First-principles data

| Crystal | Symmetry | Case | Functional | Remark | Isotropic ²⁹Si hyperfine coupling a [MHz] | Axial ²⁹Si hyperfine coupling b (A∥ = a + 2b) [MHz] |
|---|---|---|---|---|---|---|
| 3C-SiC | #216 | substitutional Be on the Si site (Be_Si), 3C polytype, charge -1, spin 1/2, about C3v symmetry, nucleus: Si with 4 C at 1.86 to 1.90 Å, 1.86 Å from the atom with the most spin, mean of 3 alike | hybrid DFT (HSE06) | the isotropic part lacks core polarization | 26.5 | 0.73 |
| sinoite (Si2N2O) | - | substitutional Cr on the Si site (Cr_Si), charge -1, spin 3/2, about C1 symmetry, nucleus: Si with 1 O at 1.63 Å and 3 N at 1.68 to 1.73 Å, 3.08 Å from the atom with the most spin | DD-PBE0 on HSE06 geometries | the isotropic part lacks core polarization | -5.71 | -0.78 |